Computed values

In$_3$Pt$_4$Ba$_2$Ge [P$\bar{4}$m2, #115]; r2SCAN; imaginary part of the dielectric constant due to interband transitions at 0.5 eV 72; imaginary part of the dielectric constant due to interband transitions at 0.75 eV 38; imaginary part of the dielectric constant due to interband transitions at 1 eV 42; imaginary part of the dielectric constant due to interband transitions at 1.25 eV 33; imaginary part of the dielectric constant due to interband transitions at 1.5 eV 22; imaginary part of the dielectric constant due to interband transitions at 2 eV 14
RhAlCl$_6$ [C2, #5]; r²SCAN+rVV10; in-plane conduction-band effective mass 6.0 m_0; electron DOS effective mass 12 m_0; 300 K effective density of conduction-band states N$_C$ 1e+21 per cm³; ΔE to next CB 0.04 eV; hole effective mass m$_p$* 3.8 m_0; intralayer hole effective mass 4.2 m_0
Al$_3$ZnSr$_3$Ge$_2$ [P$\bar{6}$2m, #189]; r2SCAN; optical dielectric constant (real part, 633 nm) -0.98; absorptive part ε$_2$ of the complex permittivity for 633 nm light 24
AuCu$_2$Si [Pnma, #62]; r2SCAN; imaginary part of the dielectric constant due to interband transitions at 3 eV 18; imaginary part of the dielectric constant due to interband transitions at 5 eV 5.8